## PtCo4Fe3 (space group No. 123)
DFT (r2SCAN) results
reflectance trough wavelength: 450 nm
reflectance at the local minimum of the reflection spectrum: 54 %

## La3Pt2Zn4 (space group C2/m)
DFT (r2SCAN) results
reflectance trough wavelength: 410 nm
reflectance at the local minimum of the reflection spectrum: 37 %

## RuNiVGe (space group No. 119)
DFT (r2SCAN) results
reflectance trough wavelength: 690 nm
reflectance at the local minimum of the reflection spectrum: 54 %

## TiMn2Co5 (space group I4/mmm)
DFT (r2SCAN) results
reflectance trough wavelength: 520 nm
reflectance at the local minimum of the reflection spectrum: 51 %

## LaScAgZn (space group F-43m)
DFT (r2SCAN) results
reflectance trough wavelength: 510 nm
reflectance at the local minimum of the reflection spectrum: 33 %

## MoFe4Cu (space group F-43m)
DFT (r2SCAN) results
reflectance trough wavelength: 560 nm
reflectance at the local minimum of the reflection spectrum: 56 %

## ZnRu5Y6 (space group No. 65)
DFT (r2SCAN) results
reflectance trough wavelength: 450 nm
reflectance at the local minimum of the reflection spectrum: 38 %

## Au2Mg2SrGe2 (space group No. 166)
DFT (r2SCAN) results
reflectance trough wavelength: 460 nm
reflectance at the local minimum of the reflection spectrum: 36 %